BeMnO2 (I-42d)
functional: r²SCAN
energy of formation: -2.38 eV per atom

TiFeCoGe (P4/nmm), no spin
functional: r²SCAN
energy of formation: -0.30 eV per atom

CuCoF6 (Pnn2)
functional: r²SCAN
energy of formation: -1.89 eV per atom

VCr2B2C (Cmmm), no spin
functional: r²SCAN
energy of formation: -0.48 eV per atom

K4PdSn4 (F-43m)
functional: r²SCAN
energy of formation: -0.19 eV per atom

RbLuBr4 (I41/a)
functional: PBE
energy of formation: -1.77 eV per atom

W3P (I-42m)
functional: r²SCAN
energy of formation: -0.11 eV per atom

RbMn2HTe2 (P4/mmm)
functional: r2SCAN+rVV10
energy of formation: -0.66 eV per atom

GdPt2Sn (P63/mmc)
functional: r2SCAN+rVV10
energy of formation: -1.04 eV per atom

titanium diphosphide (P-62m)
functional: r²SCAN
energy of formation: -0.49 eV per atom

CsPtHg3 (Pm-3m)
functional: r2SCAN+rVV10
energy of formation: -0.33 eV per atom

Mn2ScRuO6 (R3)
functional: r2SCAN+U
energy of formation: -2.27 eV per atom

LaGdAu2 (Fm-3m)
functional: r²SCAN
energy of formation: -0.82 eV per atom

CaGeP2 (I-42d)
functional: r2SCAN+rVV10
energy of formation: -0.64 eV per atom

Na5InS4 (Pmn21)
functional: r²SCAN
energy of formation: -1.21 eV per atom

SrCuF5 (C2/c)
functional: r²SCAN
energy of formation: -2.75 eV per atom

KLuCo2O5 (P4/mmm)
functional: r2SCAN+U
energy of formation: -2.03 eV per atom

aluminum orthophosphate (Cc)
functional: r²SCAN
energy of formation: -2.85 eV per atom
measured: AlPO4 (phase not stated): formation enthalpy = -1733.8 kJ/mol, or -2.9949 eV/atom (single crystal, 298 K)

KCaNi4As4 (P4/mmm)
functional: r2SCAN+rVV10
energy of formation: -0.57 eV per atom

Cu4Ni5O9 (C2/m)
functional: r²SCAN
energy of formation: -0.97 eV per atom

LiSrBi (Pnma)
functional: r²SCAN
energy of formation: -1.01 eV per atom

LiNi2H3 (Immm)
functional: r²SCAN
energy of formation: -0.18 eV per atom

Ac2BeSiO6 (Fm-3m)
functional: r²SCAN
energy of formation: -3.22 eV per atom

Na6PdI8 (I4/mmm)
functional: r2SCAN+rVV10
energy of formation: -1.19 eV per atom